First-principles data

Formula & Case & Method & Remark & Result \\
\hline
2-atom tantalum nucleus on the surface of monolayer WSe$_2$ & lowest-energy 3D or upright configuration & r²SCAN+rVV10 & the heaped form may be barely stable, or a saddle & shortest Ta-Ta bond length in the cluster 2.20 Å; shortest distance to a surface Se atom 2.67 Å; Bader net charge on the supported cluster (positive = electron-deficient) 0.42 e; Hirshfeld net spin population N↑ − N↓ of the cluster 0.3 Bohr magnetons; cluster adhesion energy referenced to the unrelaxed gas-phase cluster in its supported shape (positive means bound) 1.46 eV \\
6-atom tantalum cluster on the (111) surface of copper & most stable flat-lying geometry & r²SCAN+rVV10 & - & shortest Ta-Ta bond length in the cluster 2.48 Å; shortest distance to a surface Cu atom 2.46 Å; Bader net charge on the supported cluster (positive = electron-deficient) 2.06 e; Hirshfeld net spin population N↑ − N↓ of the cluster 0.8 Bohr magnetons; cluster adhesion energy referenced to the unrelaxed gas-phase cluster in its supported shape (positive means bound) 15.54 eV \\
a 2-atom Ta cluster on monolayer WS2 & lowest flat-lying form & r²SCAN+rVV10 & - & shortest Ta-Ta bond length in the cluster 2.35 Å; shortest distance to a surface S atom 2.31 Å; Bader net charge on the supported cluster (positive = electron-deficient) 1.13 e; Hirshfeld net spin population N↑ − N↓ of the cluster 0.4 Bohr magnetons; cluster adhesion energy referenced to the unrelaxed gas-phase cluster in its supported shape (positive means bound) 3.18 eV \\
4-atom Ta cluster on the bare TiN(100) surface & lowest-energy 3D or upright configuration & r²SCAN+rVV10 & - & shortest Ta-Ta bond length in the cluster 2.57 Å; shortest distance to a surface N atom 2.04 Å; Bader net charge on the supported cluster (positive = electron-deficient) 0.59 e; Hirshfeld net spin population N↑ − N↓ of the cluster 3.8 Bohr magnetons; cluster adhesion energy referenced to the unrelaxed gas-phase cluster in its supported shape (positive means bound) 7.64 eV \\
3-atom tantalum cluster on the (0001) surface of titanium & most stable flat-lying geometry & PBEsol & the program warned about an electronic state; the slab's magnetism may be an artefact & shortest Ta-Ta bond length in the cluster 2.67 Å; shortest distance to a surface Ti atom 2.58 Å; Hirshfeld net spin population N↑ − N↓ of the cluster 0.0 Bohr magnetons; cluster adhesion energy referenced to the unrelaxed gas-phase cluster in its supported shape (positive means bound) 13.16 eV \\
a 4-atom Ta cluster on W(110) & lowest heaped or upright form & r²SCAN+rVV10 & - & shortest Ta-Ta bond length in the cluster 2.56 Å; shortest distance to a surface W atom 2.59 Å; Bader net charge on the supported cluster (positive = electron-deficient) 1.02 e; Hirshfeld net spin population N↑ − N↓ of the cluster 1.3 Bohr magnetons; cluster adhesion energy referenced to the unrelaxed gas-phase cluster in its supported shape (positive means bound) 14.61 eV \\
a 6-atom Ta cluster on a free monolayer of MoS2, with one top S in 16 missing & lowest flat-lying form & r²SCAN+rVV10 & the flat form isn't level & shortest Ta-Ta bond length in the cluster 2.56 Å; shortest distance to a surface S atom 2.32 Å; Bader net charge on the supported cluster (positive = electron-deficient) 3.98 e; Hirshfeld net spin population N↑ − N↓ of the cluster 0.1 Bohr magnetons; cluster adhesion energy referenced to the unrelaxed gas-phase cluster in its supported shape (positive means bound) 13.87 eV \\
Ta_3 on the (101) surface of α-cristobalite SiO$_2$ bearing 4.9 F atoms per nm² & most stable flat-lying geometry & r²SCAN+rVV10 & the flat form isn't level & shortest Ta-Ta bond length in the cluster 2.44 Å; shortest distance to a surface F atom 2.19 Å; Bader net charge on the supported cluster (positive = electron-deficient) 1.29 e; Hirshfeld net spin population N↑ − N↓ of the cluster 1.0 Bohr magnetons; cluster adhesion energy referenced to the unrelaxed gas-phase cluster in its supported shape (positive means bound) 2.67 eV \\
a 4-atom Ta cluster on bare MgO(100) & lowest flat-lying form & r²SCAN+rVV10 & - & shortest Ta-Ta bond length in the cluster 2.44 Å; shortest distance to a surface O atom 2.11 Å; Bader net charge on the supported cluster (positive = electron-deficient) -0.18 e; Hirshfeld net spin population N↑ − N↓ of the cluster 1.8 Bohr magnetons; cluster adhesion energy referenced to the unrelaxed gas-phase cluster in its supported shape (positive means bound) 5.52 eV \\
5-atom Ta nanocluster on a single-layer 1T-HfS$_2$ nanosheet & most stable flat-lying geometry & r²SCAN+rVV10 & - & shortest Ta-Ta bond length in the cluster 2.63 Å; shortest distance to a surface S atom 2.34 Å; Bader net charge on the supported cluster (positive = electron-deficient) 3.31 e; Hirshfeld net spin population N↑ − N↓ of the cluster 0.9 Bohr magnetons; cluster adhesion energy referenced to the unrelaxed gas-phase cluster in its supported shape (positive means bound) 12.83 eV \\
tantalum cluster (n = 2) on a bare monoclinic-phase HfO$_2$($\bar{1}$11) substrate & most stable flat-lying geometry & r²SCAN+rVV10 & - & shortest Ta-Ta bond length in the cluster 2.42 Å; shortest distance to a surface O atom 2.03 Å; Bader net charge on the supported cluster (positive = electron-deficient) 0.73 e; Hirshfeld net spin population N↑ − N↓ of the cluster 0.4 Bohr magnetons; cluster adhesion energy referenced to the unrelaxed gas-phase cluster in its supported shape (positive means bound) 5.98 eV \\
cluster of 2 Ta atoms on Si(111) terminated by a single H on each top Si atom & lowest-energy configuration found, surface reaction allowed & r²SCAN+rVV10 & it reacts with the surface, and a lower structure may well be missing & shortest Ta-Ta bond length in the cluster 2.68 Å; shortest distance to a surface H atom 1.79 Å; Hirshfeld net spin population N↑ − N↓ of the cluster 0.0 Bohr magnetons; cluster adhesion energy referenced to the unrelaxed gas-phase cluster in its supported shape (positive means bound) 8.31 eV \\
5-atom tantalum cluster supported on bare β-Mo$_2$N(001) & most stable flat-lying geometry & PBEsol & - & shortest Ta-Ta bond length in the cluster 2.65 Å; shortest distance to a surface N atom 1.98 Å; Bader net charge on the supported cluster (positive = electron-deficient) 1.43 e; Hirshfeld net spin population N↑ − N↓ of the cluster 0.0 Bohr magnetons; cluster adhesion energy referenced to the unrelaxed gas-phase cluster in its supported shape (positive means bound) 21.49 eV \\
cluster of 4 Ta atoms on a 1L h-BN sheet & most stable flat-lying geometry & r²SCAN+rVV10 & - & shortest Ta-Ta bond length in the cluster 2.44 Å; shortest distance to a surface N atom 2.23 Å; Bader net charge on the supported cluster (positive = electron-deficient) 1.27 e; Hirshfeld net spin population N↑ − N↓ of the cluster 2.0 Bohr magnetons; cluster adhesion energy referenced to the unrelaxed gas-phase cluster in its supported shape (positive means bound) 3.53 eV \\